With r²SCAN, we obtain for the (0 1 0) facet of orthorhombic gallium tantalate in Pbcn, orthorhombic (5.8 Å thick layer) an E_vac − E_VBM of 7.85 eV. Calculations on the (10-11) facet of trigonal U₂PN₂ in P-3m1, trigonal (11.6 Å thick layer) with GGA-PBEsol yield a work function φ of 2.24 eV. Calculations on a sheet of orthorhombic BiNO₄ in Aem2, orthorhombic (2-layer slab) with HSE06+D3 yield an average nearest-neighbor distance of 1.565 Å, a thickness between the outermost atoms of 19.07 Å and an average interlayer distance d of 10.05 Å. With GGA-PBEsol, we obtain for orthorhombic ordered Mo₁.₅W₁.₅Al₄ in Amm2, orthorhombic an electronic density of states near the Fermi level (within about 0.4 eV) of 0.666 states/eV per atom. With r²SCAN, we obtain for BaMgBi2 in P4/nmm a V/N of 34.6 Å^3/atom. Calculations on orthorhombic indium(I) selenide in Cmcm, orthorhombic with r²SCAN yield an electronic density of states near the Fermi level (within about 0.2 eV) of 0.221 states/eV per atom. Calculations on neutral antisite Al on the Pt sublattice (AlPt) in rhombohedral Sc₂Pt₃Al in R-3m, rhombohedral (supercell of 24 atoms) with GGA-PBEsol yield an electronic density of states near the Fermi level (within about 0.4 eV) of 0.578 states/eV per atom. Calculations on Ag substituting for Na (site 1 of 2) in Na2TlSbI6 in R3 (1 in 8) with GGA-PBEsol yield a substitution energy E_sub of 2.27 eV. Calculations on ScAl2In3N6 in P31m with r2SCANh yield a computed band gap of 2.39 eV. With GGA-PBEsol, we obtain for In replacing Ge (InGe) in monoclinic Na₂GeHfSe₄ in P2/m, monoclinic (1-in-4 replacement) (remark: doubtful) a net μ_spin per cell of 0.325 Bohr magnetons and a largest atomic spin magnetic moment of 0.046 Bohr magnetons. Calculations on the (10-10) surface of C14 TiZn2 in P63/mmc (13.0 Å film) with GGA-PBEsol yield an average nearest-neighbor distance of 2.565 Å, a slab thickness between the outermost nuclei of 11.89 Å and a separation of the closest pair of atoms of 2.379 Å. Calculations on trigonal Pb₃Sn₃S₂Se₄ in P-3m1, trigonal with optB86b-vdW (remark: doubtful: it includes the strain energy of another functional's geometry) yield an E_form of -0.57 eV/atom.